Simulation summary

tetragonal Nb<sub>4</sub>VTe<sub>4</sub> [I4/m, tetragonal]
functional: r2SCAN meta-GGA
calculated density: 7.43 g/cc
energy relative to the most stable decomposition products: 47 meV atom⁻¹
crystal binding energy relative to isolated atoms: 4.84 eV/atom
D(E<sub>F</sub>): 0.35 per eV per atom

hexagonal Ti<sub>2</sub>TaAuC<sub>2</sub> [P6<sub>3</sub>/mmc, hexagonal]
functional: r2SCAN meta-GGA
E<sub>f</sub>: -0.8 eV/atom